DFT results

| Crystal | Symmetry | Case | Method | Remark | Result |
|---|---|---|---|---|---|
| F on O's site in amorphous In-Ga-Zn oxide (In:Ga:Zn = 3:1:2) | - | at an O site originally bonded to Ga at 1.95 Å, In at 2.08 Å, In at 2.19 Å, In at 2.27 Å | HISS | a learned potential made the glass; not checked against measurements; one site in one model | (+/-) defect level below the bottom of the conduction band 0.11 eV |
| the reaction CHCHCHCHCH* → CHCHCCHCH* + H* on Si-terminated NiSi2(111) | - | - | harmonic transition-state theory on rev-vdW-DF2 | this method missed its lab check on barriers | log₁₀ of the forward rate constant kf (s⁻¹) at 200 °C 3.8; log₁₀ of the forward rate constant kf (s⁻¹) at 300 °C 5.4; log₁₀ of the forward rate constant kf (s⁻¹) at 400 °C 6.6; lg(k_rev/s⁻¹) at 300 °C, site-normalised, unit coverages 3.0 |
| Mo in fcc Ir at the Σ = 11 symmetric tilt boundary, GB plane (113), rotation axis [1-10] | - | 1 solute atom per 0.86 nm² | DFT (PBEsol) | only its sign in r2SCAN was checked against measurements | ΔW_sep per solute atom (Rice-Wang), solute at the most stable site of either fracture surface, negative for embrittlement 0.04 eV |
| amorphous InGaZnO4 quenched at 3 K/ps | - | O atom (bonded to 2 In, 1 Ga and 1 Zn; 3.05 Å from the defect) at an O vacancy (charge +2; the missing O was bonded to 1 In and 2 Ga; nearest metals Ga at 2.2 Å, In at 2.5 Å, Ga at 2.7 Å, Ga at 3.2 Å and In at 3.7 Å) | HSE06 on r2SCAN geometries | such values missed their lab check; a learned potential made the glass; includes a lasting rearrangement of the glass; the sign means little, as η is near 1 | ¹⁷O C_Q 3.19 MHz |
| IrTe2 | C2 | r2SCAN structure, axes b < a < c | r2SCAN with spin–orbit coupling | without dispersion, so weakly bound layers or chains may lie too far apart | product of bulk resistivity and electron mean free path ρ0λ (constant λ, conductivity averaged over directions) 37.9 ×10⁻¹⁶ Ω m² |
| AlHf | Cmcm | Al–vacancy pair on the Hf sublattice | DFT (r2SCAN) | this method missed its lab check on diffusion in compounds; its lowest form is Al vacancy plus 2 × Al on Hf's site; a lower path may exist | Em along c 1.84 eV; activation energy for diffusion along c (formation + migration), stoichiometric crystal at 300 °C 5.93 eV; migration energy along c, referenced to the lowest-energy metastable state on the migration path 1.79 eV |
| a-GaZnO (Ga:Zn = 1:2) | - | O atom (bonded to 3 Zn at 1.88 to 1.90 Å), quenched sample no. 1, free of defects | DFT (r2SCAN) | such values missed their lab check; a learned potential made the glass | ¹⁷O C_Q 3.92 MHz; η (EFG) 0.37 |
| aqueous wet-etch step in which HF breaks the Ge-H bond of GeH(GeH3)2-H (a cluster model for germanium) | - | 1 further explicit water, etchant at 1 mol/L, direct path with no adduct | PBE0-D3(BJ)/SMD//B3LYP-D4 | this method missed its lab check; ωB97M-V's barriers for Ge and SiGe are far above those from measured etch rates | Gibbs free energy of activation ΔG‡ at 25 °C for the greatest climb from the reactants or any previously reached minimum 168.4 kJ mol⁻¹; log10 of the pseudo-first-order Eyring rate constant per bond in s⁻¹ at 25 °C and 1 mol/L etchant -16.7 |
| the reaction Rh(cyclo[CCHCHCHCH])(CH2CHCHCH2)* → Rh(CH2CHCHCH2)* + cyclo[CCHCHCHCH]* on Rh(111) | - | - | RPBE//rev-vdW-DF2 | - | barrier height from the adsorbed reactant to the transition state 1.01 eV |
| a-InZnO (In:Zn = 5:1) | - | In atom (neighbours O at 2.03, 2.04, 2.15 and 2.17 Å; nearest metal In at 3.07 Å; 2.57 Å from the defect) at an O vacancy (charge +1; the missing O was bonded to 2 In and 1 Zn; nearest metals In at 1.6 Å, Zn at 2.1 Å, In at 2.5 Å, In at 2.6 Å and Zn at 2.7 Å) | LAK on r2SCAN geometries | not checked against measurements; a learned potential made the glass; it may ionize in a larger cell; the isotropic part lacks core polarization; this form is never the stable one in HSE06 | isotropic ¹¹⁵In HFCC 306 MHz; ¹¹⁵In HFCC (smallest-magnitude principal component) 287 MHz; ¹¹⁵In hyperfine coupling tensor principal component (intermediate in magnitude) 294 MHz; ¹¹⁵In HFCC (largest-magnitude principal component) 337 MHz |
| alpha-quartz SiO2 | P3_221 | H–vacancy defect pair (H_i–V_Si), charge 0, spin 1/2, about C1 symmetry, nucleus: O with 1 O at 1.33 Å and 1 Si at 1.71 Å, part of the defect, 1.33 Å from the atom with the most spin | r2SCAN on HSE06 geometries | in a test radical the isotropic part was over 25% off the all-electron value | isotropic ¹⁷O hyperfine constant A_iso -39.5 MHz; oxygen-17 anisotropic hyperfine constant b, defined by A∥ = a + 2b -50.5 MHz |
| uncharged aqueous species [Cu(HO2)(OH)(H2O)3] | - | square pyramidal, doublet, ligand bound by 1 O, protonated at O; ligand, in any protonation state: peroxide | ωB97M-V/SMD//B3LYP-D4 with no outer waters | - | HOMO energy -9.134 eV; LUMO energy level (E_LUMO, potentially a diffuse state) 0.071 eV; solvation free energy (continuum model) -174.8 kJ mol⁻¹; dipole moment 11.30 D |
| amorphous oxide with a metal composition of In:Ga:Zn = 4:2:3 | - | O atom (bonded to 1 In, 1 Ga and 1 Zn; 3.95 Å from the defect) at an O vacancy (charge 0; the missing O was bonded to 3 In and 1 Zn; nearest metals Zn at 1.8 Å, In at 2.1 Å, In at 2.6 Å, In at 2.7 Å and Ga at 3.1 Å) | DFT (r2SCAN) | such values missed their lab check; a learned potential made the glass | ¹⁷O C_Q 4.39 MHz; η (EFG) 0.31 |
| gas-phase reaction W(OiPr)6 + H2O → W(OH)(OiPr)5 + iPrOH | - | - | PBE0-D3(BJ) | not checked against measurements; the barrier from the reactants' complex may be much higher | one-step barrier height in enthalpy at 298 K with respect to the free reactants 86.0 kJ mol⁻¹; ΔS_act at 298 K, 1 bar (one step, reactants at infinite separation) -173 J/(mol K) |
| the reaction 1/2 [RuCl2(CO)3]2(g) + H2(g) → Ru(s) + 3 CO(g) + 2 HCl(g) | - | - | ωB97M(2) with measured sublimation enthalpies | the same calculation in ωB97M-V missed its lab check | reaction enthalpy at 298 K 2.51 eV |
| chlorine–zirconium neutral-atom pair in isolation | - | collision: head-on, energy: CM frame, electronic state: lowest found | scalar-relativistic ωB97M-V | not checked against measurements | r_min(E = 1 eV) 1.731 angstrom; r_min(E = 3 eV) 1.672 angstrom; r_min(E = 10 eV) 1.532 angstrom; r_min(E = 30 eV) 1.327 angstrom; r_min(E = 100 eV) 1.048 angstrom; r_min(E = 300 eV) 0.795 angstrom |
| amorphous oxide with a metal composition of In:Ga:Zn = 3:1:1 | - | O atom (bonded to 3 In and 1 Zn at 2.07 to 2.20 Å), quenched sample no. 2, free of defects | DFT (r2SCAN) | such values missed their lab check; a learned potential made the glass | ¹⁷O C_Q 2.45 MHz; η (EFG) 0.20 |
| 3-layer stack of WSi2N4 in AbBcBbA BcCaCcB CbBaBbC stacking | - | stacking sequence read from the bottom up, capital letters denote anions | rev-vdW-DF2 with spin-orbit coupling | not checked against measurements | energy of the valence band top at the Gamma point measured from the vacuum level above -5.219 eV; fraction of the VBM probability density in layer 1 from the bottom 88 %; fraction of the VBM probability density in layer 2 from the bottom 11 %; fraction of the VBM probability density in layer 3 from the bottom 1 %; vacuum-aligned CBM at K (top-side vacuum reference) -3.319 eV; CBM weight on layer 1 from the bottom 0.00 % |
| MnP-type RhSi(011) slab in which one Rh atom 0.8 Å below the Si-terminated surface is replaced by Pt | - | lattice constants ordered b < a < c | rev-vdW-DF2 | - | height of the platinum atom over the uppermost atoms of the pristine surface -0.63 angstrom; shift of Pt from its lattice site 0.16 angstrom; closest platinum–silicon contact distance 2.42 angstrom; closest platinum–rhodium contact distance 2.80 angstrom; net charge on platinum (Bader partitioning) -1.07 e; maximum displacement of the host atoms 0.11 angstrom |
| the reaction cyclo[CH2CH2CH2CH2CH2CH]* → cyclo[CH2CH2CH2CH2CHCH]* + H* on Si-terminated tetragonal WSi2(112) | - | - | harmonic transition-state theory on rev-vdW-DF2 | this method missed its lab check on barriers | log₁₀ of the forward rate constant kf (s⁻¹) at 200 °C -3.6; log₁₀ of the forward rate constant kf (s⁻¹) at 300 °C -0.6; log₁₀ of the forward rate constant kf (s⁻¹) at 400 °C 1.4; lg(k_rev/s⁻¹) at 300 °C, site-normalised, unit coverages 1.0 |
| amorphous In-Ga-Zn oxide (In:Ga:Zn = 2:1:1) | - | In atom (bonded to 4 O and 1 H; to 5 O without the defect; 2.31 Å from the defect) at an O vacancy holding one H (charge -1; as H on metal; the missing O was bonded to 2 In and 2 Zn; nearest metals Zn at 1.5 Å, Zn at 2.1 Å, In at 2.5 Å, In at 2.5 Å and In at 2.9 Å) | DFT (r2SCAN) | not checked against measurements; a learned potential made the glass; it may ionize in a larger cell; metals trap two of the electrons, and in HSE06 such forms are almost never as stable as charge +1; includes a lasting rearrangement of the glass; without the cell's charged background, about 0.2 eV higher per unit of positive charge; with the core hole its sign may differ | initial-state chemical shift of the In 1s binding energy from its mean in the defect-free film 0.37 eV; In 1s binding energy shift in the initial-state approximation, relative to the same atom without the defect 0.23 eV |
| gas-phase reaction Al2H2(CH3)4 → 2 AlH(CH3)2 | - | - | ωB97M(2)//PBE0-D3(BJ) | not checked against measurements | heat of dissociation at 298 K 141.3 kJ mol⁻¹ |
| gas-phase dissociative electron attachment e⁻ + GaMe2(NC4H8) → GaMe(NC4H8) + CH3⁻ | - | ligand: pyrrolidino | PBE0-D3(BJ)//ωB97X-D3(BJ) | not checked against measurements | Eth (thermochemical, 0 K) 3.26 eV |
| the gas-phase dissociative electron attachment e⁻ + ZnMe(OSiH3) → ZnMe⁻ + SiH3O | - | - | CCSD(T)//ωB97X-D3(BJ) | not checked against measurements | Eth (thermochemical, 0 K) 4.05 eV |
| gaseous MoCp2H2 | - | name: bis(cyclopentadienyl)dihydridomolybdenum | ωB97M-V//ωB97X-D3(BJ) | the ion is at best metastable | Mo 4d character of the excess-electron orbital in the relaxed anion 61 %; C 2p character of the excess-electron orbital in the relaxed anion 32 %; RMS orbital radius of the additional electron in the relaxed negative ion 1.9 angstrom |
| an extra Mg atom in organosilicate glass (SiCOH) with one methyl group to three Si | - | Fermi level at mid-gap | DD-PBE0 on r2SCAN geometries | not checked against measurements; the glass is a bond-switching model | most stable charge state 2 e |
| the gas-phase reaction SnBr4 + HF → SnFBr3 + HBr | - | - | CCSD(T)//PBE0-D3(BJ) | not checked against measurements | ΔH(298 K) of reaction 49.1 kJ mol⁻¹ |
| Ag | Fm-3m | substrate-free layer, 0.44 nm thick, parallel to the (110) plane, 3 ML, T = 300 K, I ∥ [1-10] | PBEsol on rescaled r2SCAN geometries | not checked against measurements | width-normalised Sharvin conductance GSh/W 5.65 G₀/nm; area-specific ballistic conductance G_bal/A 1.02 ×10¹⁵ S/m²; bulk-normalized ballistic conductance per area 1.10; CRTA conductivity divided by the bulk value at identical τ 1.06 |
| cerium-doped HfO2 in the polar Pca2_1 phase, Ce on 6.25% of cation sites | - | (001) layer strained biaxially by 0%, random alloy modelled by a single Hf30Ce2O64 SQS, no domain walls, long axis as 1 and polarization direction as 3, fluorite taken as the nonpolar reference | DFT (PBEsol) | not checked against measurements | clamped-film piezoelectric coefficient d33,f along the film normal -3.73 pm/V |
| amorphous HfO2 film surface with an areal OH density of 6.7/nm² | - | reaction C4H10O3P* + H* → BuPO3H2 at a full inhibitor layer of butylphosphonic acid (bound by BuPO3H2 + OH* → PC4H10O3* + H2O; 3.3 per nm²), 1.19 nm² periodic slab model | transition-state theory on r2SCAN+rVV10 | this method missed its lab check on layers' densities and losses; an unconfirmed saddle; one patch of a glass that a learned potential made; other bonds change too; with estimated vibrations | kB T² d ln k_fwd/dT at 250 °C 0.78 eV; log10(A/s⁻¹) for the forward reaction at 250 °C 13.8; log10 of the forward rate constant in s⁻¹ at 250 °C 6.3 |
| rutile SnO2 | P42/mnm | Ag on Sn's site | hybrid DFT (HSE06) | - | shortest Ag–O bond length, q = -2 2.12 angstrom; distance of the Ag atom from the lattice site, charge -2 0.00 angstrom |
| gas-phase dissociation TiCl2(NMe2) → TiCl2 + NMe2 | - | - | ωB97M-V//ωB97X-D3(BJ) | not checked against measurements; unsure, as CCSD(T) disagrees | BDE(0 K) 3.35 eV |